Calculated properties

HgSbI3 [R-3] was studied in r²SCAN+rVV10, where its electric field gradient Vzz at Sb equals 1.16 ×10²¹ V/m², its quadrupole asymmetry parameter for antimony equals 0.00, its magnitude of e²qQ/h at the Sb site equals 15.3 MHz, its highest nuclear quadrupole resonance frequency of antimony equals 4.58 MHz, its electric field gradient Vzz at I equals -45.1 ×10²¹ V/m² and its quadrupole asymmetry parameter for iodine equals 0.31. Within r²SCAN+U, orthorhombic FrMnFeF6 [Imma, #74] is found to have an electric field gradient Vzz at Fe of 4.17 ×10²¹ V/m² and a quadrupole asymmetry parameter for iron of 0.19. CaRhZn [Pnma] was studied in r²SCAN, where its electric field gradient Vzz at Zn equals 2.77 ×10²¹ V/m², its quadrupole asymmetry parameter for zinc equals 0.40, its magnitude of e²qQ/h at the Zn site equals 8.17 MHz and its highest nuclear quadrupole resonance frequency of zinc equals 2.38 MHz. Within r²SCAN+rVV10, monoclinic CsI4 [P2_1/c, #14] is found to have an electric field gradient Vzz at Cs of -2.00 ×10²¹ V/m², a quadrupole asymmetry parameter for cesium of 0.25, a magnitude of e²qQ/h at the Cs site of 0.166 MHz and a highest nuclear quadrupole resonance frequency of cesium of 0.035 MHz. Within r²SCAN, orthorhombic Sr2InAlO5 [Cmc2_1, #36] is found to have an electric field gradient Vzz at In of 4.23 ×10²¹ V/m², a quadrupole asymmetry parameter for indium of 0.90, a magnitude of e²qQ/h at the In site of 78.9 MHz, a highest nuclear quadrupole resonance frequency of indium of 12.2 MHz, an electric field gradient Vzz at Al of 2.35 ×10²¹ V/m² and a quadrupole asymmetry parameter for aluminum of 0.45. orthorhombic C7H8ClNOZn [P2_12_12_1, #19] was studied in r²SCAN+rVV10, where its electric field gradient Vzz at Cl equals 12.0 ×10²¹ V/m², its quadrupole asymmetry parameter for chlorine equals 0.18, its magnitude of e²qQ/h at the Cl site equals 23.7 MHz and its highest nuclear quadrupole resonance frequency of chlorine equals 11.9 MHz. tetragonal Ba2Cu3O4Br2 [I4/mmm, #139] was studied in r²SCAN+U, where its electric field gradient Vzz at Ba equals -4.30 ×10²¹ V/m², its quadrupole asymmetry parameter for barium equals 0.00, its magnitude of e²qQ/h at the Ba site equals 24.5 MHz, its highest nuclear quadrupole resonance frequency of barium equals 12.3 MHz, its electric field gradient Vzz at O equals 8.61 ×10²¹ V/m² and its quadrupole asymmetry parameter for oxygen equals 0.58. tetragonal Sr2TaMoO6 [I4/m, #87] was studied in r²SCAN+U, where its electric field gradient Vzz at Sr equals -5.58 ×10²¹ V/m², its quadrupole asymmetry parameter for strontium equals 0.00, its magnitude of e²qQ/h at the Sr site equals 41.2 MHz, its highest nuclear quadrupole resonance frequency of strontium equals 6.86 MHz, its electric field gradient Vzz at Ta equals 1.50 ×10²¹ V/m² and its quadrupole asymmetry parameter for tantalum equals 0.00. Within r²SCAN, Na2GeTeO6 [P-31c] is found to have an electric field gradient Vzz at Na of -0.198 ×10²¹ V/m², a quadrupole asymmetry parameter for sodium of 0.00, a magnitude of e²qQ/h at the Na site of 0.498 MHz, a highest nuclear quadrupole resonance frequency of sodium of 0.249 MHz, an electric field gradient Vzz at Ge of 0.83 ×10²¹ V/m² and a quadrupole asymmetry parameter for germanium of 0.00. orthorhombic BaCaCuGeSi2 [Fmmm, #69] was studied in r²SCAN, where its electric field gradient Vzz at Ge equals -5.67 ×10²¹ V/m², its quadrupole asymmetry parameter for germanium equals 0.80, its magnitude of e²qQ/h at the Ge site equals 26.9 MHz, its highest nuclear quadrupole resonance frequency of germanium equals 4.24 MHz, its electric field gradient Vzz at Si equals -2.59 ×10²¹ V/m² and its quadrupole asymmetry parameter for silicon equals 0.48. Within r²SCAN, YBiRu2O7 [Imma] is found to have an electric field gradient Vzz at Y of -13.9 ×10²¹ V/m², a quadrupole asymmetry parameter for yttrium of 0.10, an electric field gradient Vzz at Bi of -10.2 ×10²¹ V/m², a quadrupole asymmetry parameter for bismuth of 0.77, a magnitude of e²qQ/h at the Bi site of 104 MHz and a highest nuclear quadrupole resonance frequency of bismuth of 16.4 MHz. Within r²SCAN+rVV10, CsRbNaAs [P-3m1] is found to have an electric field gradient Vzz at As of -0.34 ×10²¹ V/m², a quadrupole asymmetry parameter for arsenic of 0.00, a magnitude of e²qQ/h at the As site of 2.59 MHz and a highest nuclear quadrupole resonance frequency of arsenic of 1.29 MHz. Ba3Cu2 [P-3m1] was studied in r²SCAN, where its electric field gradient Vzz at Cu equals -0.36 ×10²¹ V/m², its quadrupole asymmetry parameter for copper equals 0.00, its magnitude of e²qQ/h at the Cu site equals 1.94 MHz and its highest nuclear quadrupole resonance frequency of copper equals 0.969 MHz. monoclinic Ra2GeTe2Se2 [P2_1/m, #11] was studied in r²SCAN+rVV10, where its electric field gradient Vzz at Ge equals 1.68 ×10²¹ V/m², its quadrupole asymmetry parameter for germanium equals 0.63, its magnitude of e²qQ/h at the Ge site equals 7.98 MHz, its highest nuclear quadrupole resonance frequency of germanium equals 1.29 MHz, its electric field gradient Vzz at Se equals 32.7 ×10²¹ V/m² and its quadrupole asymmetry parameter for selenium equals 0.03. orthorhombic BaInF5 [Immm, #71] was studied in r²SCAN, where its electric field gradient Vzz at Ba equals 13.2 ×10²¹ V/m², its quadrupole asymmetry parameter for barium equals 0.02, its magnitude of e²qQ/h at the Ba site equals 75.1 MHz, its highest nuclear quadrupole resonance frequency of barium equals 37.5 MHz, its electric field gradient Vzz at In equals -9.47 ×10²¹ V/m² and its quadrupole asymmetry parameter for indium equals 0.91. tetragonal HfCuP2 [P4/nmm, #129] was studied in r²SCAN, where its electric field gradient Vzz at Hf equals 1.70 ×10²¹ V/m², its quadrupole asymmetry parameter for hafnium equals 0.00, its magnitude of e²qQ/h at the Hf site equals 139 MHz, its highest nuclear quadrupole resonance frequency of hafnium equals 29.8 MHz, its electric field gradient Vzz at Cu equals 0.60 ×10²¹ V/m² and its quadrupole asymmetry parameter for copper equals 0.00. trigonal PdGeTeO6 [P-31c, #163] was studied in r²SCAN, where its electric field gradient Vzz at Ge equals 2.41 ×10²¹ V/m², its quadrupole asymmetry parameter for germanium equals 0.00, its magnitude of e²qQ/h at the Ge site equals 11.4 MHz, its highest nuclear quadrupole resonance frequency of germanium equals 1.91 MHz, its electric field gradient Vzz at Te equals 5.09 ×10²¹ V/m² and its quadrupole asymmetry parameter for tellurium equals 0.00. Within r²SCAN+rVV10, orthorhombic KCeZnTe3 [Cmcm, #63] is found to have an electric field gradient Vzz at K of -0.44 ×10²¹ V/m², a quadrupole asymmetry parameter for potassium of 0.24, a magnitude of e²qQ/h at the K site of 0.639 MHz, a highest nuclear quadrupole resonance frequency of potassium of 0.323 MHz, an electric field gradient Vzz at Zn of -3.26 ×10²¹ V/m² and a quadrupole asymmetry parameter for zinc of 0.42. TiMoSn [I4/mmm] was studied in r²SCAN, where its electric field gradient Vzz at Ti equals 0.89 ×10²¹ V/m², its quadrupole asymmetry parameter for titanium equals 0.00, its magnitude of e²qQ/h at the Ti site equals 5.32 MHz, its highest nuclear quadrupole resonance frequency of titanium equals 1.14 MHz, its electric field gradient Vzz at Mo equals 5.10 ×10²¹ V/m² and its quadrupole asymmetry parameter for molybdenum equals 0.00. Rb2NaAlP2 [Ibam] was studied in r²SCAN+rVV10, where its electric field gradient Vzz at P equals -2.78 ×10²¹ V/m² and its quadrupole asymmetry parameter for phosphorus equals 0.12. hexagonal Ti6NiSb2 [P-62m, #189] was studied in r²SCAN, where its electric field gradient Vzz at Ni equals 5.08 ×10²¹ V/m², its quadrupole asymmetry parameter for nickel equals 0.04, its magnitude of e²qQ/h at the Ni site equals 19.9 MHz, its highest nuclear quadrupole resonance frequency of nickel equals 9.96 MHz, its electric field gradient Vzz at Sb equals 5.87 ×10²¹ V/m² and its quadrupole asymmetry parameter for antimony equals 0.08. Within r²SCAN+U, TiVMo2O6 [R3] is found to have an electric field gradient Vzz at Ti of 0.96 ×10²¹ V/m², a quadrupole asymmetry parameter for titanium of 0.00, a magnitude of e²qQ/h at the Ti site of 5.72 MHz, a highest nuclear quadrupole resonance frequency of titanium of 1.23 MHz, an electric field gradient Vzz at V of 0.33 ×10²¹ V/m² and a quadrupole asymmetry parameter for vanadium of 0.00. hexagonal CrMoS4 [P-6m2, #187] was studied in r²SCAN+rVV10, where its electric field gradient Vzz at Cr equals -5.18 ×10²¹ V/m², its quadrupole asymmetry parameter for chromium equals 0.75, its magnitude of e²qQ/h at the Cr site equals 18.8 MHz, its highest nuclear quadrupole resonance frequency of chromium equals 10.2 MHz, its electric field gradient Vzz at Mo equals -7.46 ×10²¹ V/m² and its quadrupole asymmetry parameter for molybdenum equals 0.04. Within r²SCAN, hexagonal TiRuC [P-62m, #189] is found to have an electric field gradient Vzz at Ti of -1.74 ×10²¹ V/m², a quadrupole asymmetry parameter for titanium of 0.62, a magnitude of e²qQ/h at the Ti site of 10.4 MHz, a highest nuclear quadrupole resonance frequency of titanium of 2.13 MHz, an electric field gradient Vzz at Ru of 3.37 ×10²¹ V/m² and a quadrupole asymmetry parameter for ruthenium of 0.05. hexagonal Ga3Bi [P6_3/mmc, #194] was studied in r²SCAN, where its electric field gradient Vzz at Ga equals -5.84 ×10²¹ V/m², its quadrupole asymmetry parameter for gallium equals 0.38, its magnitude of e²qQ/h at the Ga site equals 24.2 MHz, its highest nuclear quadrupole resonance frequency of gallium equals 12.4 MHz, its electric field gradient Vzz at Bi equals -6.13 ×10²¹ V/m² and its quadrupole asymmetry parameter for bismuth equals 0.00. Within r²SCAN, orthorhombic PtCuZn2 [Pmmn, #59] is found to have an electric field gradient Vzz at Cu of -2.02 ×10²¹ V/m², a quadrupole asymmetry parameter for copper of 0.93, a magnitude of e²qQ/h at the Cu site of 10.8 MHz, a highest nuclear quadrupole resonance frequency of copper of 6.11 MHz, an electric field gradient Vzz at Zn of 1.94 ×10²¹ V/m² and a quadrupole asymmetry parameter for zinc of 0.48. BaDy2Se4 [Pnma] was studied in r²SCAN+rVV10, where its electric field gradient Vzz at Ba equals 2.71 ×10²¹ V/m², its quadrupole asymmetry parameter for barium equals 0.56, its magnitude of e²qQ/h at the Ba site equals 15.5 MHz and its highest nuclear quadrupole resonance frequency of barium equals 8.14 MHz. Within r²SCAN+U, tetragonal LiCuScF6 [P4_2nm, #102] is found to have an electric field gradient Vzz at Li of -0.094 ×10²¹ V/m², a quadrupole asymmetry parameter for lithium of 0.15, a magnitude of e²qQ/h at the Li site of 0.091 MHz, a highest nuclear quadrupole resonance frequency of lithium of 0.046 MHz, an electric field gradient Vzz at Cu of 30.7 ×10²¹ V/m² and a quadrupole asymmetry parameter for copper of 0.19. Within r²SCAN, orthorhombic Ca2Ni2Rh3B4 [Fmmm, #69] is found to have an electric field gradient Vzz at Ca of 3.35 ×10²¹ V/m², a quadrupole asymmetry parameter for calcium of 0.65, a magnitude of e²qQ/h at the Ca site of 3.31 MHz, a highest nuclear quadrupole resonance frequency of calcium of 0.677 MHz, an electric field gradient Vzz at Ni of 2.31 ×10²¹ V/m² and a quadrupole asymmetry parameter for nickel of 0.07. Within r²SCAN+U, Ca2CuF6 [Cmce] is found to have an electric field gradient Vzz at Ca of -0.78 ×10²¹ V/m², a quadrupole asymmetry parameter for calcium of 0.30, a magnitude of e²qQ/h at the Ca site of 0.765 MHz, a highest nuclear quadrupole resonance frequency of calcium of 0.162 MHz, an electric field gradient Vzz at Cu of -16.3 ×10²¹ V/m² and a quadrupole asymmetry parameter for copper of 0.03. Within r²SCAN, orthorhombic Y2TiCo2 [Immm, #71] is found to have an electric field gradient Vzz at Y of 5.55 ×10²¹ V/m², a quadrupole asymmetry parameter for yttrium of 0.85, an electric field gradient Vzz at Ti of 3.26 ×10²¹ V/m², a quadrupole asymmetry parameter for titanium of 0.81, a magnitude of e²qQ/h at the Ti site of 19.5 MHz and a highest nuclear quadrupole resonance frequency of titanium of 3.87 MHz. monoclinic C12H14Cl2N2Sn [P2_1/c, #14] was studied in r²SCAN+rVV10, where its electric field gradient Vzz at N equals -6.34 ×10²¹ V/m², its quadrupole asymmetry parameter for nitrogen equals 0.17, its magnitude of e²qQ/h at the N site equals 3.14 MHz, its highest nuclear quadrupole resonance frequency of nitrogen equals 2.49 MHz, its electric field gradient Vzz at Sn equals -52.0 ×10²¹ V/m² and its quadrupole asymmetry parameter for tin equals 0.05.